DFT results

P2_1/c La2Si2O7(011) on a Pna2_1 ZnSiN2(010) substrate; r2SCAN+rVV10 with HSE06 band edges; valence-band offset (La2Si2O7 minus ZnSiN2): -0.59 eV; conduction-band offset (La2Si2O7 minus ZnSiN2): 1.48 eV
C49-TiSi2(021)/Si(110) interface with interstitial Cu, 1.19×10¹⁴/cm²; r2SCAN meta-GGA (remark: another sort of site lies lower; the contact is strongly strained; an idealized interface; this method failed its lab check); energy of an interstitial in bulk Si relative to the main interface site: 1.94 eV; energy of an interstitial at the interface relative to the main interface site: 0.00 eV; relative substitution energy, Si site, C49-TiSi2 bulk, vs. main interface site: 0.40 eV; E(interstitial, C49-TiSi2 interior) − E(main interface site): 1.46 eV
La2Ni3 contact on Ge(111); r2SCAN meta-GGA; specific interface energy γ_i: -1.94 J/m^2
Zn contact on AlGaAs2(110); r2SCAN meta-GGA; specific interface energy γ_i: 0.74 J/m^2
WSSe on WS2; r2SCAN+rVV10 with HSE06 band edges; conduction-band offset (WSSe minus WS2): 0.466 eV
Pnma NiGe(011) on top of P3_121 BeF2(10-10); r2SCAN+rVV10; smallest cross-interface atomic separation: 2.11 Å; potential step due to the interface dipole: 0.16 eV
P3_121 Se(10-10) on a F-43m SiC(110) substrate; r2SCAN+rVV10 with HSE06 band edges; valence-band offset (Se minus SiC): 0.70 eV; conduction-band offset (Se minus SiC): 0.05 eV
crystalline V3Nb/amorphous ZrO2, with 7 interfacial O atoms per nm²; r2SCAN meta-GGA (remark: a learned potential made the glass); vacuum WF of the gate electrode with the dielectric removed: 5.216 eV; work per unit area to separate the interface without relaxation: 3.698 J/m^2
H as an interstitial at the interface of SiO2 on Si(001), rough model, 1.69×10¹⁴ per cm²; HSE06 hybrid DFT (remark: another sort of site lies lower; energies inside the oxide are probably several eV too high; an idealized interface; this method failed its lab check); energy of an interstitial in bulk Si relative to the main interface site: 0.71 eV; energy of an interstitial at the interface relative to the main interface site: 0.00 eV; interfacial substitutional (O site) energy offset from the main interface site: -0.19 eV; ΔE (main interface site → interstitial site in bulk SiO2): 1.18 eV
Pbca HfO2(001) on a P6_3mc CdS(11-20) substrate; r2SCAN+rVV10 with HSE06 band edges; valence-band offset (HfO2 minus CdS): -1.67 eV; conduction-band offset (HfO2 minus CdS): 2.15 eV
InP/In0.5625Ga0.4375As0.75P0.25 on InP(001); HSE06+SOC; conduction-band offset (In0.5625Ga0.4375As0.75P0.25 minus InP): -0.214 eV; valence-band offset (InP minus In0.5625Ga0.4375As0.75P0.25): -0.370 eV; calculated energy gap of InP: 1.384 eV; calculated energy gap of In0.5625Ga0.4375As0.75P0.25: 0.799 eV
Fd-3m LaRh2(111) on top of Im-3m Nb(111); r2SCAN+rVV10; W_sep: 3.65 J/m^2; smallest cross-interface atomic separation: 2.47 Å; Φ(LaRh2) − Φ(Nb): -0.85 eV
Fd-3m LaRh2(111)/P6_3/mmc GaSe(0001); r2SCAN+rVV10 with HSE06 band edges (remark: this method failed a lab check: a barrier's change between two metals on one substrate); Schottky barrier Φ_n: 0.48 eV; Schottky barrier Φ_p: 1.32 eV
Sc3Si5 contact on Si(100), with W segregation; r2SCAN meta-GGA; specific interface energy γ_i: 1.05 J/m^2
Ga_Si substitutional impurity at the Sc3Si5(11-20)∥Si(001) interface, 1.12×10¹⁴/cm²; r2SCAN meta-GGA (remark: a lone dopant may differ; an idealized interface; this method failed its lab check); Schottky barrier height for electrons, φ_Bn: 0.16 eV; φ_B,p: 0.61 eV
In_Ge at the GeO2/Ge(001) heterointerface, 1.55×10¹⁴/cm²; HSE06 hybrid DFT (remark: a nearly equal site gives another shift; a lone dopant may differ; an idealized interface; this method failed its lab check); dopant segregation energy (interface minus Ge bulk): -0.19 eV